DFT results

[dielectric-dependent range-separated hybrid r2SCAN] H_ad on free-standing ML β-Sb: stable defect charge q (E_F = midgap) = 0.00 e, largest stable q (signed) = 1 e, most negative thermodynamically stable charge = -1 e
[LAK on r2SCAN geometries] amorphous Ga-Zn-O with Ga:Zn = 2:1, Zn atom (bonded to 4 O at 1.90 to 2.07 Å), defect-free, quenched sample 2 (remark: such values missed their lab check; a learned potential made the glass): C_Q(⁶⁷Zn) = -17.5 MHz
[RPBE] tetragonal LuPt2Si2 (space group I4/mmm, no. 139) (remark: not checked against measurements; the lattice has imaginary phonons at 295 K in one or more functionals): areal ballistic conductance for transport normal to the (001) plane = 0.707 ×10¹⁵ S/m², areal ballistic conductance for transport normal to the (100) plane = 0.616 ×10¹⁵ S/m², areal ballistic conductance for transport normal to the (110) plane = 0.610 ×10¹⁵ S/m², areal ballistic conductance for transport normal to the (101) plane = 0.645 ×10¹⁵ S/m², areal ballistic conductance for transport normal to the (111) plane = 0.628 ×10¹⁵ S/m², average Sharvin conductance per unit area over all plane orientations = 0.660 ×10¹⁵ S/m²
[r2SCAN+rVV10] DMAC (AlMe2Cl) on bare Pd(111), coverage 0.95 per nm², intact (remark: partly dissociated, with a bond stretched by over 18%): shortest bond from adsorbate Al to surface Pd = 2.42 angstrom, shortest bond from adsorbate Cl to surface Pd = 2.49 angstrom, shortest bond from adsorbate C to surface Pd = 2.12 angstrom, maximum change in Al–C bond length upon adsorption = 0.379 angstrom, maximum change in Al–Cl bond length upon adsorption = 0.129 angstrom, maximum change in C–H bond length upon adsorption = 0.012 angstrom
[rev-vdW-DF2] dissociation of adsorbed BH2Br into adsorbed BHBr and H on Mo(110) (remark: this method missed its lab check): activation energy (E_a) relative to the adsorbed reactant state = 0.54 eV, TS energy vs. gas-phase reactant = -2.40 eV
[rev-vdW-DF2] rhombohedral Br2Ni (space group R-3m, no. 166) (remark: not checked against measurements; open d shells are described poorly without a U): E_f (from solid Ni and Br₂ gas) = -0.59 eV/atom
[ωB97M-V with measured sublimation enthalpies] the reaction Ru(Me-amd)2(CO)2(g) + 2 AlH3(N(CH3)3)(g) → Ru(s) + 2 AlH2(Me-amd)(g) + 2 N(CH3)3(g) + 2 CO(g) + H2(g), Me-amd: N,N'-dimethylacetamidinate (remark: this method missed its lab check): enthalpy of reaction at 298 K = -0.72 eV
[r2SCAN meta-GGA] amorphous In-Ga-Zn oxide (In:Ga:Zn = 2:1:2), Zn atom (bonded to 4 O; 3.98 Å from the defect) at an O vacancy holding one H (charge +1; as H on metal; the missing O was bonded to 1 In, 1 Ga and 1 Zn; nearest metals Ga at 1.6 Å, Zn at 2.0 Å, In at 2.4 Å, Zn at 3.5 Å and Zn at 3.7 Å) (remark: not checked against measurements; a learned potential made the glass; without the cell's charged background, about 0.2 eV higher per unit of positive charge; with the core hole its sign may differ): initial-state ΔBE(Zn 1s) vs. the Zn mean in the defect-free film = 0.14 eV, Zn 1s BE shift (initial state only, same atom, defective minus pristine) = 0.13 eV
[LC-ωPBE-D3(BJ)/SMD//B3LYP-D4] acetic acid-induced Ga–O scission in Ga(OH)2(H2O)-OGa(OH)2(H2O) (a cluster mimicking Ga2O3) in aqueous medium, 3 further explicit waters, etchant at 1 mol/L, a path on which the metal first binds the new group (remark: this method missed its lab check; the change with temperature is unreliable; the metal has fewer neighbors than in many solids, so may react far more easily than its film; the metal may hold too few waters; ωB97M-V's barriers on metals are below measured ones; forms with a further bridge, which can be much lower, were left out): log10 of the pseudo-first-order Eyring rate constant per bond in s⁻¹ at 80 °C and 1 mol/L etchant = 6.6
[r2SCAN on r2SCAN+rVV10 geometries] a free-standing (011) film of 8 cation layers cut from monoclinic (P21/c) HfO2, with 1 HF taken up on each face per 37 Å² cell (remark: not checked against measurements): surface formation energy (mean of both faces, relative to the crystal and free HF at 0 K) = 0.46 J m⁻², energy with respect to the bulk monoclinic (P21/c) phase and isolated HF at 0 K = 134.4 meV per cation, total-energy change on adsorption per HF added to the pristine slab (negative if stabilizing) = -3.000 eV
[r2SCAN+rVV10] bare Cu(111), reaction RuO4 → RuO3* + O* at a full inhibitor layer of diethyl sulfide (bound by Et2S → C4H9S* + ½ H2; 2.7 per nm²), less one molecule per cell,, 1.48 nm² cell: transition-state Bader charge of the reacting Ru atom = 1.49 e, transition-state Bader charge of the reacting O atom = -1.04 e
[r2SCAN meta-GGA] beta-Ga2O3 (space group C2/m), N on O's site next to a vacancy of O, in the lowest form on its migration path (remark: a rival form or path lies close; not checked against measurements): relaxation volume at charge +1, Fermi level at the top of the valence band = 3.9 Å^3, V_rel (q = +1, E_F = CBM) = 11.2 Å^3
[PBEsol + dilute-defect thermodynamics with r2SCAN vibrations] tetragonal Al3Ru2 (space group I4/mmm, no. 139), antisite Ru on the Al sublattice, site of multiplicity 4 and symmetry 4mm (remark: not checked against measurements; uses lower magnetic states in which it wasn't relaxed): log₁₀ of the thermal-equilibrium defect concentration per lattice site at 400 °C at exact stoichiometry = -14.2, log10 of the equilibrium defect concentration per lattice site at 400 °C with 0.2 at.% excess Al = -25.5, log10 of the equilibrium defect concentration per lattice site at 400 °C with 0.2 at.% excess Ru = -2.8
[rev-vdW-DF2] subsurface oxygen occupying an interstitial position in Al-terminated Al3Ti(110), 1.4 O atoms/nm², most stable site 2.15 to 5 Å deep: greatest distance moved by a host atom = 0.19 angstrom, elastic strain energy stored in the host lattice = 0.40 eV
[PBEsol on rescaled r2SCAN geometries] Rh (space group Fm-3m), free-standing 1.21 nm thick (110) film, 9 atomic layers, with 9.8 Cl atoms/nm² adsorbed in an ordered layer on the top face (remark: functionals differ widely on its moments): maximum atomic magnetic moment = 0.00 μ_B
[transition-state theory on ωB97M-V//r2SCAN+rVV10] a-SiO2 with a Si-CH3 coverage of 4.1 nm⁻², (dimethylamino)trimethylsilane adsorbed, 1.45 nm² cell (remark: not checked against measurements; one patch of a glass that a learned potential made; the slab may have a lower form): Arrhenius desorption activation energy of the intact molecule at 250 °C = 0.57 eV, log10 of the molecular desorption rate constant in s⁻¹ at 150 °C = 10.3, log10 of the molecular desorption rate constant in s⁻¹ at 250 °C = 11.7, log10 of the molecular desorption rate constant in s⁻¹ at 350 °C = 12.5, log10 of the molecular desorption rate constant in s⁻¹ at 450 °C = 13.1
[r2SCAN-D4//ωB97X-D3(BJ)] gas-phase dissociative ionization e⁻ + i-C3F7I → i-C3F7 + I⁺ + 2 e⁻, parent molecule: heptafluoro-2-iodopropane: minimum energy thermochemically required for the reaction at 0 K = 12.37 eV
[r2SCAN+rVV10 with HSE06 band edges] 2H-MoSe2 (space group P63/mmc), As on Mo's site, in the growth that favours it most, with chemical potentials relative to the elements of -0.34 eV for As and -2.27 eV for Mo (remark: not converged with the cell's size; not checked against measurements): defect formation energy of the +1 charge state for E_F at the valence band edge = 2.79 eV
[r2SCAN meta-GGA] O at the coincidence interface of Mo(110) with Ti-terminated TiN(111), most stable site, one solute atom per 0.98 nm², matched at 14:13 surface cells, rotated by 0.8°, TiN strained by 0.2% and -2.7% (remark: an idealized interface, with no sites tried inside the TiN): r_min(O–Ti) measured from the solute = 1.99 angstrom, r_min(O–Mo) measured from the solute = 2.07 angstrom, Q_Bader(O solute) = -1.36 e, Voronoi cell volume of the O solute = 9.6 Å^3
[DFT (PBEsol)] BaTiO3 crystallized in a perovskite lattice, (110) film at -2% biaxial strain, space group Amm2, pseudocubic axes a ≤ b, single domain at 0 K and fixed strain (remark: the same calculation in r2SCAN+rVV10 missed its lab check; the cell is polar, so this may be a frozen ferroelectric's response): secant permittivity along the film normal between ±1 MV/cm = 41.2, out-of-plane induced polarization at 1 MV/cm (stiffer sense) = 3.24 μC/cm2, stored energy density U (E = 1 MV/cm, out of plane, stiffer polarity) = 1.57 J/cm³
[DLPNO-CCSD(T)/CBS//B3LYP-D4 plus ωB97M-V/SMD solvation] wet-etch step in which HF in water breaks the Si-Br bond of SiH3-Br, 3 further explicit waters, etchant at 1 mol/L, associative path (remark: this method missed its lab check): Gibbs energy change ΔG for forming the prereaction complex from the separated reactants at 25 °C = 28.3 kJ/mol, Gibbs free energy of the first transition state (Si-F bond formation and 2 H transfers) relative to the separated reactants at 25 °C = 32.7 kJ/mol, ΔG_IM relative to the sum of the isolated reactants (adduct intermediate, T = 25 °C) = 1.1 kJ/mol, relative Gibbs energy of the post-reaction complex (25 °C, separated reactants as zero) = -18.2 kJ/mol
[B2GP-PLYP-D3(BJ)//ωB97X-D3(BJ)] the gas-phase dissociative ionization e⁻ + HfCl4(CO) → HfCl4 + CO⁺ + 2 e⁻ (remark: not checked against measurements): minimum energy thermochemically required for the reaction at 0 K = 14.31 eV
[r2SCAN on r2SCAN+rVV10 geometries] C96H54 model of a-C:H at 36 at% H, one H2O molecule, at one cell's lowest site, centred 2.35 Å from the nearest atom of the undisturbed glass, closest contact H to H 1.95 Å (remark: not checked against measurements; the glass is a bond-switching model; for the intact gas, which may also react with the glass): dissolution energy (referenced to the free gas, negative if favorable) = -0.25 eV
[r2SCAN+rVV10] Al,Ta-codoped polar orthorhombic HfO2 (Pca2₁) with 3.12% Al and 3.12% Ta on the cation sites, stress-free, one quasi-random Hf30AlTaO64 cell, single domain, axis 1 the long one and 3 along the polarization as counted from fluorite (remark: not checked against measurements): e33 = -1.48 C/m², e31 = -1.97 C/m², e32 = -1.58 C/m², e15 = -0.32 C/m², e24 = 0.63 C/m²
[r2SCAN+rVV10] 180° domain wall on the (010) plane of Pca2_1 Hf0.75Zr0.25O2, with the tetragonal pattern kept and the polar layers in register, cations ordered with one Zr in each 12-atom cell (remark: not checked against measurements): domain wall energy = 394.9 mJ/m², barrier for rigid one-step wall motion, O staying in its cation tetrahedron = 63.8 mJ/m², critical field for rigid domain-wall motion at 0 K with oxygen remaining in its cation tetrahedron = 4.1 MV/cm, ΔP across the wall (O staying in its cation tetrahedron) = 108.0 μC/cm2, expansion perpendicular to the domain wall = 9 pm
[r2SCAN meta-GGA] rutile SnO2 (space group P42/mnm), Al on Sn's site, charge -1, atom: O with 1 Al at 1.95 Å and 2 Sn at 2.04 to 2.06 Å, 2.0 Å from the defect: net Bader charge on O in the ground state = -1.37 e, change in O Bader charge relative to the perfect crystal = -0.08 e
[RPBE + dilute-defect thermodynamics with r2SCAN vibrations] Al2La (space group Fd-3m), La vacancy (remark: the same calculation in r2SCAN missed its lab check on diffusion in compounds): log₁₀ of the thermal-equilibrium defect concentration per lattice site at 400 °C at exact stoichiometry = -10.0, log10 of the equilibrium defect concentration per lattice site at 400 °C with 0.2 at.% excess Al = -4.6, log10 of the equilibrium defect concentration per lattice site at 400 °C with 0.2 at.% excess La = -16.4
[rev-vdW-DF2] bare (101) surface of anatase TiO2, ordered monolayer of the carboxylic acid C12H24O2 (R-COOH → RCOO* + H*, R = undecyl, H* on a surface anion), 3.45 molecules per nm², 2 per cell (remark: not checked against measurements): average reaction energy per adsorbate (uncoated surface and gas as reference, negative = favourable) = -2.08 eV, area-normalized reaction energy with respect to the uncoated substrate and the vapor (negative values favorable) = -7.2 eV/nm²
[r2SCAN+rVV10 with PBEsol's Born charges and ε∞] rutile TiO2 with 2 Y for Ti and 1 O vacancy in 8 formula units, lowest arrangement found, (101) film clamped to the lattice of SnO2, space group P1, the ideal rutile cell's axes, single domain at 0 K and fixed strain (remark: this method missed its lab check; undoped rutile TiO2 comes out much too soft): avg. static dielectric constant κ = 34.8, out-of-plane static dielectric constant = 39.7, ε_a(0) = 30.1, ε_b(0) = 30.1, static dielectric constant along c = 44.3
[r2SCAN meta-GGA] InGaZnO4 in the amorphous phase, O atom (bonded to 1 In, 1 Ga and 2 Zn; 3.46 Å from the defect) at an O vacancy (charge 0; the missing O was bonded to 2 In, 1 Ga and 1 Zn; nearest metals Ga at 1.4 Å, In at 2.0 Å, Zn at 2.5 Å, In at 2.7 Å and Zn at 3.2 Å) (remark: such values missed their lab check; a learned potential made the glass): NQCC C_Q for ¹⁷O = 3.10 MHz, η_Q = 0.89
[r2SCAN+rVV10] oxygen-deficient antipolar Pbca ZrO2 with cation fractions of 6.25% Gd and 3.12% Si compensated by vacancies at 1.56% of the oxygen positions, stress-free, one quasi-random Zr29Gd2SiO63 cell: effective coordination of O atoms = 3.2, mean interatomic distance from O to its bonded neighbors = 2.117 angstrom
[r2SCAN+rVV10] 2×1 reconstruction of Si(100) with one OH and one H coadsorbed on each dimer and OH at the same end of every dimer in a row, reaction Si-H* + Ru(EtCp)2 → Si-Ru(EtCp)* + EtCpH (Ru(EtCp)2 = bis(ethylcyclopentadienyl)ruthenium) at a full inhibitor layer of (dimethylamino)trimethylsilane (bound by SiMe3(NMe2) + H* → SiC3H9* + C2H7N; 3.4 per nm²), less one molecule per cell,, 1.18 nm² cell (remark: not checked against measurements): transition-state energy relative to the separated reactants = 2.58 eV, activation barrier from the adsorbed state = 3.52 eV, reaction energy with the products still adsorbed, referenced to the separated reactants = 1.51 eV, reaction energy including product desorption, relative to the separated reactants = 1.40 eV